DFT results

* RhPbNaH6 [#216]: RS-DDH calculated E_g^dir 3.023 eV
* SbNS2F6 [#12], under 2 GPa pressure: B3LYP calculated E_g^dir 3.865 eV
* KGaPbS4 [I-4], on the lattice of KGaSnS4: HSE06 hybrid DFT calculated E_g^dir 2.865 eV, directional harmonic mean hole mass ⟨1/m_h*⟩⁻¹ 1.500 m_e
* Zn4CoY [#216], under 7.5 GPa pressure: HSE06 hybrid DFT (remark: doubtful: the gap is so narrow that the bands may be crossed or inverted) calculated E_g^dir 0.576 eV
* SnH8 [I-4m2], at 1 GPa: GW (G0W0@HSE06) calculated E_g^dir 8.770 eV
* Sn2SrSe3 [#71]: HSE03 calculated E_g^dir 1.059 eV
* Zn3Hg2SSe4 [#160]: r2SCAN meta-GGA calculated E_g^dir 0.315 eV
* InAlGa6As7Sb [#8]: HSE06 hybrid DFT calculated E_g^dir 1.042 eV
* β-magnesium silicide, +0.8% axial strain in the [111] direction: optB88-vdW calculated E_g^dir 1.895 eV; vs measured: unstrained Mg2Si (fluorite, Fm-3m): smallest direct gap = 2.1 eV (Γ15 to Γ1 transition, from optical spectra)
* Hg3MgSeSTe2 [#8]: r2SCAN meta-GGA (remark: doubtful: the gap is so narrow that the bands may be crossed or inverted) calculated E_g^dir 0.111 eV
* C8H6BrN3O2 [#2], -2.4% biaxial strain parallel to (001): rVV10 calculated E_g^dir 2.910 eV
* SrGeF [R-3m], +2.25% shear strain between [1-100] and [11-20]: PBEsol+D3 calculated E_g^dir 0.658 eV
* CdPb6S7 [#139]: HSE06 hybrid DFT calculated E_g^dir 1.232 eV
* PtHfS4 [#1]: HSE06+D3(BJ) calculated E_g^dir 1.792 eV
* Al3Ga2AsSb4 [#8], +2% [010] uniaxial strain, lateral dimensions fixed: sX-LDA calculated E_g^dir 0.721 eV
* Mg5CaAs4 [#164], +2% biaxial strain parallel to (0001): DFT (PBEsol) calculated E_g^dir 0.876 eV